Calculated properties

a Se vacancy near the interface of h-BN on monolayer WSe2, 1.6 Å into the monolayer WSe2 from interface 2, at a site bonded to 3 W by HISS (remark: one site in one model; includes a wider rearrangement of the stack; not converged with the cell's size; the same calculation in HSE06 missed its lab check) -> Hubbard U of the defect level, U_eff, with q = -1 as the middle charge state 0.92 eV
nitrogen substituting for oxygen in amorphous InGaZnO4 generated with a cooling rate of 270 K/ps, O site originally coordinated by Zn (1.93 Å) and two In (2.06 and 2.13 Å) by HSE (remark: a learned potential made the glass; not checked against measurements, and a related check on crystals missed; a single hole may be bound too weakly; one site in one model; includes a lasting rearrangement of the glass) -> correlation energy U including structural relaxation 1.03 eV